Relaxed structures from a DFT study of an Al vacancy near the interface of Al2O3 on Al0.25Ga0.75N(0001)

They can include metastable forms and reference structures, such as a clean host or a free molecule. Learned potentials proposed many of the starting structures, and made any amorphous part.

A periodic cell (Al70Ga56H4N75O79, charge -3), relaxed in r2SCAN:
284
Lattice="11.4785 0 0 -0.4415 11.47 0 -0.3357 -0.4538 23.5157" pbc="T T T"
N 3.507 0.896 0.003
N 5.597 3.188 0.031
N 0.814 10.105 0.045
N 8.74 2.403 0.148
N 2.543 4.008 0.113
N 10.964 4.811 0.09
N 7.868 5.504 0.072
N 0.367 1.692 0.177
N 4.732 6.302 0.182
N 6.937 8.603 0.182
N 6.548 0.171 0.304
N 1.751 7.091 0.261
N 10.054 7.86 0.324
N 3.964 9.341 0.251
N 9.123 10.936 0.305
Al 5.185 1.463 0.722
Ga 2.193 2.186 0.712
Ga 10.492 3.023 0.736
Ga 7.37 3.727 0.691
Ga 2.576 10.633 0.749
Ga 4.332 4.478 0.754
Ga 1.23 5.26 0.789
Ga 9.595 6.011 0.807
Ga 6.554 6.769 0.775
Al 3.502 7.579 0.828
Ga 0.371 8.362 0.839
Ga 10.964 11.348 0.793
Al 8.294 0.725 0.872
Ga 8.68 9.106 0.893
Al 5.679 9.842 0.857
N 8.24 0.677 2.742
N 5.171 1.386 2.653
N 2.153 2.159 2.679
N 10.516 2.966 2.685
N 7.399 3.719 2.676
N 4.317 4.481 2.705
N 1.238 5.294 2.735
N 6.526 6.79 2.721
N 3.4 7.549 2.708
N 5.665 9.886 2.732
N 2.551 10.662 2.7
N 10.947 11.365 2.73
N 9.615 6.007 2.752
N 0.396 8.301 2.771
N 8.725 9.087 2.801
Al 6.503 0.176 3.334
Al 3.441 0.922 3.33
Ga 0.364 1.691 3.348
Ga 5.637 3.184 3.318
Ga 2.547 3.966 3.335
Ga 4.753 6.272 3.345
Ga 3.868 9.355 3.337
Ga 8.736 2.466 3.352
Ga 10.951 4.738 3.379
Ga 7.833 5.495 3.358
Al 1.682 7.033 3.355
Ga 10.069 7.801 3.378
Ga 6.954 8.57 3.403
Ga 0.809 10.108 3.39
Ga 9.161 10.885 3.393
N 6.515 0.159 5.216
N 3.396 0.871 5.229
N 1.651 7.004 5.231
N 0.299 1.702 5.289
N 8.773 2.454 5.298
N 5.636 3.188 5.26
N 2.533 3.951 5.273
N 10.915 4.682 5.324
N 7.801 5.52 5.3
N 4.79 6.285 5.284
N 10.021 7.815 5.313
N 6.983 8.533 5.337
N 3.832 9.361 5.268
N 0.818 10.102 5.318
N 9.157 10.814 5.33
Ga 8.27 0.656 5.935
Ga 5.165 1.398 5.908
Ga 2.09 2.161 5.949
Al 10.491 2.933 5.949
Ga 7.402 3.707 5.924
Ga 4.308 4.476 5.892
Ga 1.213 5.231 5.949
Ga 9.595 6.003 5.929
Al 6.518 6.781 5.912
Ga 3.412 7.55 5.895
Ga 0.342 8.294 5.929
Al 8.724 9.059 5.935
Ga 5.624 9.846 5.909
Al 2.547 10.604 5.931
Ga 11.38 -0.108 5.96
N 5.151 1.398 7.829
N 10.466 2.874 7.847
N 4.25 4.445 7.814
N 6.513 6.769 7.787
N 3.4 7.561 7.806
N 0.334 8.252 7.841
N 8.738 9.059 7.817
N 5.583 9.843 7.824
N 2.567 10.556 7.8
N -0.082 -0.083 7.885
N 8.264 0.675 7.879
N 2.03 2.186 7.893
N 7.418 3.664 7.861
N 1.226 5.183 7.902
N 9.594 5.974 7.859
Ga 4.721 6.268 8.414
Ga 6.472 0.145 8.518
Al 0.308 1.646 8.523
Al 8.721 2.413 8.478
Ga 5.603 3.178 8.453
Al 2.546 3.923 8.474
Ga 10.888 4.684 8.514
Ga 7.814 5.486 8.482
Ga 1.666 7.015 8.515
Ga 10.056 7.762 8.517
Ga 6.934 8.586 8.457
Al 3.845 9.307 8.496
Ga 9.18 10.847 8.503
Ga 3.38 0.849 8.575
Ga 0.819 10.043 8.555
N 4.734 6.186 10.303
N 4.016 9.146 10.266
N 3.383 1.003 10.437
N 8.735 2.429 10.362
N 5.604 3.218 10.374
N 2.596 3.972 10.364
N 7.778 5.486 10.425
N 6.949 8.637 10.38
N 0.642 9.926 10.388
N 9.138 10.853 10.44
N 6.428 0.145 10.48
N 0.25 1.639 10.456
N 10.841 4.645 10.485
N 1.658 6.971 10.476
N 10.023 7.68 10.452
Ga 1.204 5.167 10.905
Ga 6.433 6.817 10.92
Ga 5.067 1.463 11.03
Ga 2.06 2.171 10.982
Al 10.426 2.874 11.04
Ga 7.362 3.676 10.96
Al 4.347 4.495 10.95
Ga 3.471 7.546 11.008
Ga 8.735 9.051 10.971
Al 5.523 9.822 10.968
Ga 8.228 0.633 11.073
Ga 0.329 8.244 11.113
Ga -0.506 11.191 11.071
Ga 9.502 5.965 11.17
H 8.279 0.681 12.616
O 4.747 4.711 12.656
O 1.122 4.921 12.748
O 6.477 7.234 12.711
O 5.289 9.802 12.741
O 7.301 3.341 12.805
O 3.78 7.287 12.84
O 8.933 8.858 12.813
O 4.7 2.012 12.941
O 1.834 2.336 12.913
O 10.389 2.926 12.881
O -0.358 10.458 12.884
O 8.952 6.063 13.026
O 0.164 7.78 13.031
O 3.031 -0.244 13.437
Al 8.009 7.55 13.516
Al 0.559 3.434 13.621
Al 5.597 3.431 13.683
Al 5.185 8.141 13.686
Al 3.176 1.552 13.758
Al 8.746 2.839 13.763
Al 0.832 6.325 13.788
Al 10.416 9.008 13.898
Al 4.23 10.64 13.858
Al 3.993 5.776 13.951
Al 0.926 10.868 14.012
O 8.661 1.29 14.699
O -0.392 5.416 14.675
O 2.346 6.146 14.727
O 6.933 8.502 14.74
O 0.45 0.701 14.787
Al 9.317 5.709 14.805
O 5.366 0.426 14.892
O 4.343 4.16 14.916
O 4.202 9.247 14.895
O 5.063 6.776 14.971
O 9.581 7.608 15.012
O 9.01 3.949 15.069
O 0.732 9.531 15.13
O 9.445 10.189 15.083
Al 10.19 0.444 15.224
O 6.619 2.899 15.153
Al 6.958 1.09 15.443
O 0.814 3.32 15.376
O 2.864 1.29 15.493
O 7.513 5.851 15.511
Al 7.975 9.514 15.785
Al 6.477 7.22 16.015
Al 1.036 1.712 16.244
Al 7.51 4.13 16.206
Al -0.098 4.725 16.33
O 7.169 10.957 16.34
Al 4.428 0.934 16.455
Al 2.313 6.385 16.467
Al 4.435 4.096 16.646
Al 4.018 9.07 16.596
O 10.619 1.279 16.689
O 2.508 8.122 16.804
Al 0.981 9.109 16.795
O 9.695 5.716 16.883
Al 9.627 7.492 16.939
O 0.719 6.124 16.986
O 7.971 8.195 16.995
O 6.15 1.334 17.085
O 3.982 2.525 17.281
O 6.019 4.562 17.343
O 5.307 7.981 17.251
O 10.802 8.801 17.315
O 3.934 10.723 17.322
O 3.299 5.264 17.409
O -0.238 3.542 17.619
O 8.53 3.625 17.667
Al 9.805 2.367 17.812
Al 7.208 0.268 17.886
O 1.636 1.337 17.962
O 1.586 9.841 18.369
O 8.626 1.048 18.461
Al 9.111 5.152 18.556
Al 3.35 2.322 18.893
O 9.765 7.201 18.92
Al 5.081 7.607 18.96
Al 10.287 9.197 18.997
Al 1.542 -0.044 19.084
Al 5.94 4.59 19.149
O 5.945 10.725 19.088
O 8.707 10.027 19.242
Al 4.124 10.619 19.211
O -0.602 10.926 19.18
Al 0.297 3.389 19.323
O 2.135 3.633 19.266
Al 2.93 5.281 19.277
O 3.771 8.774 19.287
O 4.677 5.96 19.424
O 1.701 6.611 19.416
Al 9.885 0.408 19.527
O 3.465 0.582 19.507
O 10.616 2.053 19.455
Al 1.972 8.414 19.533
O 4.849 3.238 19.64
O 10.632 4.87 19.611
O 7.598 5.119 19.62
Al -0.164 6.615 19.712
Al 7.131 9.604 19.715
O 6.522 8.012 19.813
O 0.16 8.481 19.984
O 1.61 -0.31 21.009
O 6.736 1.989 21.234
O 0.556 3.519 21.23
O 3.042 5.074 21.207
O 4.028 10.564 21.205
O 9.295 0.548 21.255
O 3.417 2.229 21.443
O 5.841 4.71 21.448
O 2.083 8.634 21.355
Al 3.211 0.403 21.535
Al 5.26 2.868 21.462
O 8.952 3.767 21.494
Al 7.632 5.063 21.542
O 10.87 6.341 21.494
O 7.235 9.694 21.492
O 8.043 6.863 21.619
O 4.847 7.596 21.611
O 10.028 9.222 21.619
Al 0.495 9.546 21.612
Al 2.246 3.574 21.745
Al 10.611 4.496 21.666
Al 8.355 2.049 21.772
Al 4.494 5.842 21.819
Al 6.645 8.008 21.759
Al 3.701 8.957 21.905
Al 9.652 7.488 22.015
Al 8.752 10.418 22
H 0.03 1.221 22.671
H 6.236 -0.302 22.794
H 1.372 6.654 22.756

A periodic cell (Al70Ga56H4N75O79, charge +3), relaxed in r2SCAN:
284
Lattice="11.4785 0 0 -0.4415 11.47 0 -0.3357 -0.4538 23.5157" pbc="T T T"
N 3.503 0.896 0.012
N 5.587 3.182 0.051
N 2.545 3.999 0.097
N 10.958 4.794 0.098
N 7.86 5.498 0.09
N 0.805 10.091 0.073
N 0.364 1.682 0.196
N 8.74 2.401 0.162
N 4.718 6.295 0.224
N 6.927 8.587 0.189
N 6.546 0.166 0.317
N 1.742 7.081 0.276
N 10.048 7.84 0.339
N 3.948 9.331 0.263
N 9.117 10.917 0.338
Al 5.189 1.458 0.71
Ga 2.189 2.187 0.691
Ga 10.488 3.014 0.729
Ga 7.371 3.722 0.678
Ga 2.57 10.629 0.74
Ga 4.327 4.47 0.75
Ga 1.226 5.25 0.768
Ga 9.589 5.993 0.799
Ga 6.551 6.76 0.775
Al 3.491 7.572 0.836
Ga 0.361 8.348 0.837
Al 5.676 9.836 0.839
Ga 10.958 11.34 0.786
Al 8.294 0.723 0.869
Ga 8.671 9.087 0.889
N 5.19 1.395 2.675
N 2.166 2.173 2.693
N 10.527 2.974 2.699
N 7.416 3.727 2.692
N 4.329 4.489 2.724
N 1.251 5.299 2.742
N 6.538 6.797 2.744
N 3.409 7.551 2.732
N 5.68 9.891 2.738
N 2.566 10.67 2.737
N 10.957 11.373 2.749
N 8.255 0.686 2.759
N 9.629 6.009 2.768
N 0.406 8.3 2.796
N 8.736 9.087 2.818
Al 6.524 0.179 3.308
Al 3.461 0.943 3.293
Ga 0.373 1.706 3.302
Ga 8.752 2.477 3.332
Ga 5.659 3.203 3.287
Ga 2.562 3.985 3.304
Ga 7.85 5.502 3.341
Ga 4.771 6.278 3.327
Al 1.696 7.033 3.344
Ga 3.897 9.349 3.294
Ga 0.81 10.108 3.349
Ga 10.966 4.746 3.359
Ga 10.075 7.799 3.351
Ga 6.967 8.574 3.385
Ga 9.168 10.887 3.358
N 6.554 0.168 5.231
N 3.437 0.91 5.258
N 0.327 1.731 5.29
N 8.808 2.472 5.315
N 5.678 3.229 5.27
N 2.568 3.986 5.284
N 10.949 4.703 5.342
N 7.838 5.547 5.314
N 4.821 6.305 5.305
N 1.688 7.019 5.263
N 10.048 7.831 5.325
N 3.882 9.359 5.267
N 0.832 10.117 5.345
N 9.186 10.833 5.337
N 7.013 8.559 5.359
Ga 5.247 1.448 5.814
Ga 2.096 2.22 5.847
Al 2.593 10.603 5.761
Ga 11.384 -0.059 5.87
Ga 8.316 0.681 5.9
Al 10.522 2.963 5.932
Ga 7.452 3.741 5.894
Ga 4.345 4.508 5.867
Ga 1.238 5.243 5.931
Ga 9.628 6.022 5.903
Al 6.554 6.802 5.892
Ga 3.455 7.555 5.869
Ga 0.356 8.284 5.861
Al 8.756 9.078 5.912
Ga 5.666 9.857 5.875
N 2.616 10.588 7.697
N 5.223 1.458 7.829
N 4.296 4.491 7.83
N 6.557 6.811 7.797
N 3.452 7.606 7.849
N 8.786 9.091 7.828
N -0.028 -0.03 7.892
N 8.324 0.694 7.886
N 2.094 2.217 7.917
N 10.541 2.89 7.865
N 7.484 3.703 7.866
N 1.282 5.201 7.931
N 9.659 6.02 7.864
N 0.384 8.3 7.873
N 5.601 9.877 7.864
Ga 3.446 0.925 8.053
Ga 0.828 10.105 8.122
Al 3.876 9.352 8.345
Al 8.784 2.444 8.448
Ga 5.675 3.265 8.41
Ga 7.878 5.536 8.449
Ga 4.79 6.292 8.405
Ga 6.99 8.615 8.429
Ga 6.546 0.188 8.463
Al 0.371 1.694 8.539
Al 2.613 3.963 8.474
Ga 10.928 4.713 8.499
Ga 1.709 7.021 8.487
Ga 10.086 7.793 8.516
Ga 9.23 10.867 8.479
N 8.8 2.445 10.343
N 5.665 3.33 10.341
N 4.777 6.291 10.337
N 3.621 9.421 10.328
N 6.485 0.209 10.441
N 2.697 3.944 10.409
N 7.856 5.588 10.406
N 6.916 8.748 10.369
N 9.357 10.86 10.429
N 0.381 1.667 10.521
N 10.878 4.675 10.478
N 1.702 6.958 10.46
N 10.139 7.797 10.47
N 2.508 10.332 10.462
N 1.322 9.955 10.663
Ga 7.484 3.785 10.915
Ga 1.213 5.185 10.911
Al 4.422 4.569 11.028
Ga 6.518 6.892 10.961
Ga 3.453 7.534 10.997
Ga 8.778 9.113 11.031
Al 5.561 9.95 10.984
Ga 8.409 0.649 11.057
Al 10.439 2.936 11.089
Ga 5.6 1.667 11.204
Ga 9.574 6.034 11.211
Ga 0.047 -0.156 11.256
Ga 1.912 2.481 11.302
Ga 0.415 8.15 11.252
H 8.32 0.53 12.581
O 4.673 2.058 12.712
O 7.241 3.229 12.683
O 1.15 4.935 12.725
O 6.599 7.356 12.715
O 5.256 9.905 12.688
O 4.714 4.769 12.789
O 3.854 7.5 12.775
O 9.077 8.928 12.831
O 10.346 2.942 12.885
O -0.14 10.586 12.915
O 8.99 6.079 13.007
O 1.837 2.41 13.107
O 0.26 7.798 13.091
O 3.056 -0.082 13.245
Al 8.156 7.624 13.589
Al 5.568 3.367 13.694
Al 5.334 8.284 13.72
Al 8.643 2.816 13.79
Al 0.43 3.558 13.775
Al 3.973 6.058 13.814
Al 0.833 6.299 13.846
Al 4.142 10.713 13.831
Al 3.322 1.778 14.014
Al 10.565 9.144 14.023
Al 1.535 -0.259 14.323
O 8.545 1.219 14.585
O -0.391 5.251 14.572
O 2.414 6.133 14.661
O 6.954 8.557 14.745
O 5.297 0.537 14.798
Al 9.322 5.669 14.828
O 0.257 0.834 14.937
O 4.121 3.313 14.867
O 5.102 6.783 14.904
O 4.26 9.309 14.869
O 6.689 2.915 15.045
O 9.626 7.579 14.975
O 8.985 3.925 15.054
O 0.675 9.652 15.144
O 9.415 10.187 15.111
Al 10.034 0.452 15.267
Al 6.891 1.078 15.443
O 2.778 0.82 15.462
O 0.833 3.343 15.469
O 7.509 5.849 15.494
Al 7.953 9.547 15.869
Al 6.503 7.225 16.03
Al 7.46 4.138 16.189
Al -0.127 4.719 16.371
Al 2.336 6.374 16.434
O 7.131 10.995 16.376
Al 4.313 0.807 16.508
Al 0.533 1.882 16.547
Al 4.262 3.823 16.599
Al 4.019 9.043 16.575
O 2.497 8.124 16.706
O 10.239 1.299 16.762
O 9.727 5.668 16.797
O 0.686 6.205 16.769
Al 0.959 9.114 16.803
Al 9.647 7.455 16.931
O 6.052 1.345 17.037
O 7.973 8.141 16.961
O 5.877 4.42 17.191
O 5.293 7.941 17.221
O 3.215 5.121 17.29
O 10.769 8.79 17.314
O 3.925 10.65 17.335
O 3.774 2.325 17.353
O -0.25 3.411 17.585
O 8.44 3.707 17.674
Al 7.08 0.296 17.931
O 1.339 1.301 18.036
Al 9.562 2.383 17.964
O 1.537 9.806 18.383
O 8.432 1.083 18.629
Al 9.074 5.23 18.577
O 9.714 7.075 18.85
Al 5.907 4.562 19.015
Al 5.051 7.575 18.951
Al 10.249 9.212 18.997
Al 1.473 -0.075 19.117
Al 3.415 2.298 19.075
O 5.861 10.706 19.105
O 8.641 10.002 19.186
Al 4.052 10.548 19.239
O -0.673 10.904 19.25
Al 0.279 3.281 19.336
O 2.131 3.588 19.295
Al 2.9 5.245 19.251
O 4.641 5.903 19.293
O 1.651 6.563 19.319
O 3.714 8.708 19.271
O 3.376 0.517 19.487
O 10.471 2.06 19.503
O 10.638 4.815 19.537
Al 1.915 8.363 19.536
Al 9.795 0.379 19.562
O 4.911 3.202 19.619
O 7.517 5.134 19.58
Al -0.202 6.561 19.709
Al 7.074 9.612 19.734
O 6.479 8.009 19.808
O 0.09 8.413 19.962
O 1.568 -0.347 21.042
O 0.524 3.464 21.23
O 3.025 5.077 21.187
O 3.968 10.514 21.201
O 9.271 0.509 21.298
O 6.718 1.948 21.277
O 3.408 2.21 21.361
O 2.024 8.572 21.357
Al 3.174 0.365 21.537
Al 5.281 2.873 21.475
O 8.912 3.766 21.48
O 5.801 4.699 21.494
Al 7.587 5.054 21.52
O 10.818 6.284 21.473
O 7.214 9.672 21.505
O 8.017 6.843 21.612
O 4.813 7.556 21.608
O 10.007 9.188 21.635
Al 0.452 9.516 21.626
Al 2.225 3.567 21.71
Al 10.582 4.45 21.667
Al 6.617 7.984 21.748
Al 8.346 2.028 21.772
Al 4.463 5.816 21.868
Al 3.652 8.907 21.902
Al 9.627 7.451 22.023
Al 8.731 10.384 22.029
H 0.022 1.208 22.689
H 6.245 -0.298 22.805
H 1.374 6.658 22.77

A periodic cell (Al70Ga56H4N75O79, charge +4, net moment 1 μB), relaxed in r2SCAN:
284
Lattice="11.4785 0 0 -0.4415 11.47 0 -0.3357 -0.4538 23.5157" pbc="T T T"
N 3.498 0.888 0.029
N 2.534 4.001 0.114
N 10.939 4.79 0.094
N 7.843 5.494 0.076
N 0.801 10.097 0.073
N 0.362 1.681 0.192
N 8.726 2.396 0.172
N 4.705 6.296 0.212
N 6.918 8.585 0.198
N 6.539 0.14 0.339
N 1.735 7.083 0.286
N 10.039 7.846 0.321
N 3.944 9.335 0.264
N 9.114 10.924 0.334
N 5.613 3.166 0.453
Ga 2.181 2.182 0.713
Ga 10.488 3.004 0.735
Al 5.163 1.364 0.792
Ga 7.446 3.744 0.759
Ga 4.267 4.519 0.805
Ga 1.204 5.252 0.777
Ga 9.579 6.006 0.793
Ga 6.543 6.759 0.778
Al 3.482 7.585 0.847
Ga 0.348 8.354 0.835
Ga 2.558 10.617 0.76
Ga 10.953 11.342 0.797
Al 8.286 0.715 0.884
Ga 8.668 9.092 0.885
Al 5.666 9.815 0.87
N 5.172 1.372 2.709
N 2.151 2.174 2.689
N 10.516 2.971 2.697
N 7.418 3.726 2.737
N 1.234 5.296 2.74
N 6.527 6.786 2.739
N 8.241 0.683 2.764
N 4.306 4.489 2.754
N 9.613 6.011 2.758
N 3.402 7.563 2.759
N 0.389 8.305 2.794
N 8.726 9.088 2.81
N 5.655 9.88 2.779
N 2.555 10.66 2.767
N 10.945 11.374 2.756
Al 6.516 0.18 3.338
Al 3.435 0.949 3.321
Ga 0.365 1.709 3.325
Ga 5.644 3.19 3.317
Ga 2.532 3.975 3.338
Ga 4.766 6.276 3.343
Al 1.671 7.03 3.338
Ga 8.753 2.465 3.361
Ga 10.947 4.745 3.364
Ga 7.844 5.508 3.366
Ga 10.061 7.799 3.354
Ga 6.967 8.559 3.383
Ga 3.876 9.356 3.356
Ga 0.789 10.109 3.37
Ga 9.154 10.886 3.367
N 6.537 0.192 5.234
N 3.409 0.941 5.226
N 1.65 7.011 5.247
N 0.314 1.739 5.295
N 8.794 2.473 5.324
N 5.654 3.211 5.276
N 2.542 3.984 5.296
N 10.927 4.707 5.339
N 7.818 5.542 5.323
N 4.812 6.291 5.306
N 10.032 7.826 5.324
N 7.018 8.541 5.346
N 9.154 10.833 5.337
N 3.858 9.376 5.449
N 0.803 10.126 5.37
Ga 3.411 7.477 5.839
Ga 5.747 9.887 5.848
Al 2.537 10.705 5.798
Ga 11.339 -0.035 5.876
Ga 8.292 0.693 5.923
Ga 5.187 1.437 5.884
Ga 2.092 2.21 5.934
Al 10.506 2.967 5.941
Ga 7.421 3.73 5.906
Ga 4.326 4.482 5.883
Ga 1.213 5.234 5.945
Ga 9.606 6.016 5.913
Al 6.541 6.794 5.905
Ga 0.333 8.28 5.862
Al 8.751 9.076 5.919
Al 3.882 9.363 7.749
N 2.578 10.659 7.735
N 5.175 1.432 7.826
N 4.277 4.487 7.83
N 6.533 6.807 7.801
N 3.418 7.59 7.84
N 8.766 9.091 7.83
N 5.633 9.878 7.844
N -0.078 -0.028 7.894
N 8.291 0.698 7.892
N 2.052 2.232 7.907
N 10.509 2.907 7.861
N 7.448 3.696 7.862
N 1.255 5.238 7.937
N 9.624 6.019 7.868
N 0.354 8.31 7.881
Ga 0.804 10.126 8.018
Al 8.756 2.449 8.445
Ga 5.641 3.217 8.424
Ga 4.764 6.285 8.391
Ga 6.977 8.598 8.438
Ga 6.501 0.202 8.499
Ga 3.414 0.961 8.519
Al 0.342 1.702 8.535
Al 2.578 3.964 8.476
Ga 10.909 4.721 8.495
Ga 7.842 5.511 8.453
Ga 1.68 7.05 8.5
Ga 10.056 7.789 8.498
Ga 9.185 10.875 8.489
N 8.789 2.461 10.331
N 4.763 6.271 10.315
N 3.402 0.957 10.415
N 5.628 3.233 10.353
N 2.658 3.974 10.387
N 7.798 5.522 10.404
N 6.959 8.675 10.378
N 9.225 10.859 10.439
N 6.469 0.202 10.479
N 0.299 1.674 10.502
N 10.87 4.701 10.477
N 1.657 7.044 10.501
N 10.063 7.748 10.461
N 3.719 9.591 10.6
N 2.745 10.155 10.733
Ga 7.402 3.693 10.905
Ga 1.226 5.114 10.912
Al 10.449 2.95 11.042
Al 4.414 4.498 10.964
Ga 6.501 6.832 10.981
Ga 8.278 0.721 11.053
Ga 5.083 1.499 11.073
Ga 2.121 2.168 11.102
Ga 8.77 9.094 11.051
Al 5.824 9.952 11.092
Ga 9.493 5.944 11.201
Ga 3.414 7.255 11.16
Ga 11.202 0.042 11.362
Ga 0.21 7.901 11.37
H 8.405 0.614 12.583
O 7.367 3.307 12.725
O 4.853 4.764 12.67
O 1.19 5 12.738
O 6.589 7.283 12.732
O 5.29 9.76 12.707
O 9.074 8.88 12.846
O -0.159 10.562 12.79
O 4.703 2.079 12.874
O 10.406 2.942 12.853
O 3.824 7.312 12.886
O 1.855 2.452 12.971
O 9.024 6.066 13.012
O 0.247 7.781 13.179
O 2.594 10.879 13.156
Al 5.726 3.4 13.58
Al 8.135 7.573 13.604
Al 8.771 2.812 13.741
Al 0.499 3.548 13.687
Al 5.296 8.14 13.763
Al 4.16 10.617 13.832
Al 4.006 5.765 13.947
Al 0.879 6.291 13.916
Al 3.279 2.217 14.022
Al 10.546 9.101 14.067
Al 1.174 11.155 14.186
O 8.623 1.249 14.605
O -0.366 5.239 14.592
O 2.421 6.108 14.748
O 5.463 0.365 14.789
O 4.076 3.8 14.768
Al 9.353 5.657 14.824
O 6.955 8.496 14.763
O 0.332 0.777 14.907
O 4.288 9.212 14.891
O 9.015 3.898 15.049
O 5.125 6.657 14.957
O 9.655 7.572 14.998
O 6.609 2.915 15.078
O 0.656 9.658 15.124
O 9.417 10.167 15.095
O 2.951 0.916 15.187
Al 10.091 0.418 15.267
Al 6.97 1.062 15.415
O 0.898 3.319 15.404
O 7.568 5.849 15.443
Al 7.958 9.508 15.862
Al 7.501 4.131 16.143
Al 6.516 7.173 16.051
Al 4.447 0.782 16.332
Al -0.103 4.707 16.354
O 7.229 10.99 16.394
Al 0.57 1.877 16.478
Al 4.346 3.97 16.549
Al 2.334 6.391 16.493
Al 4.026 9.035 16.588
O 2.483 8.14 16.745
O 10.328 1.254 16.77
O 9.74 5.654 16.803
O 0.691 6.174 16.835
Al 0.959 9.146 16.788
Al 9.665 7.445 16.939
O 6.112 1.33 17.012
O 7.985 8.116 16.98
O 3.843 2.371 17.056
O 5.941 4.562 17.135
O 5.302 7.934 17.233
O 3.251 5.154 17.342
O 10.779 8.797 17.316
O 3.916 10.683 17.291
O -0.204 3.384 17.548
O 8.46 3.689 17.657
Al 7.134 0.292 17.912
O 1.543 1.305 17.943
Al 9.608 2.375 17.931
O 1.548 9.832 18.379
O 8.462 1.112 18.632
Al 3.125 2.21 18.634
Al 9.07 5.227 18.558
Al 5.899 4.646 18.928
O 9.721 7.076 18.852
Al 5.057 7.612 18.962
Al 10.265 9.237 18.99
Al 1.502 -0.075 19.126
O 5.877 10.73 19.091
O 2.093 3.575 19.218
O 8.662 10.03 19.219
Al 4.06 10.598 19.206
O -0.648 10.945 19.211
O 4.813 3.258 19.348
Al 0.257 3.353 19.343
Al 2.921 5.225 19.25
O 4.654 5.945 19.327
O 1.671 6.565 19.34
O 3.724 8.753 19.26
O 3.395 0.594 19.477
O 10.542 2.053 19.474
O 10.626 4.819 19.517
Al 1.928 8.374 19.526
Al 9.81 0.4 19.57
O 7.502 5.127 19.57
Al -0.193 6.571 19.699
Al 7.082 9.633 19.741
O 6.488 8.032 19.819
O 0.1 8.432 19.955
O 1.596 -0.314 21.034
Al 5.194 2.892 21.033
O 0.546 3.503 21.225
O 3.032 5.044 21.16
O 3.977 10.544 21.186
O 9.23 0.538 21.292
O 2.035 8.597 21.349
O 6.598 1.98 21.384
Al 3.214 0.403 21.547
O 3.53 2.258 21.493
O 8.888 3.746 21.466
O 5.752 4.616 21.47
Al 7.558 5.035 21.512
O 10.803 6.28 21.458
O 7.21 9.686 21.516
O 7.996 6.829 21.613
O 4.809 7.557 21.61
O 10.009 9.204 21.627
Al 0.466 9.533 21.627
Al 2.247 3.559 21.743
Al 10.569 4.449 21.678
Al 8.281 2.034 21.796
Al 4.455 5.809 21.848
Al 6.612 7.995 21.752
Al 3.661 8.931 21.898
Al 9.614 7.456 22.003
Al 8.729 10.399 22.027
H 0.021 1.205 22.685
H 6.218 -0.331 22.827
H 1.372 6.661 22.779
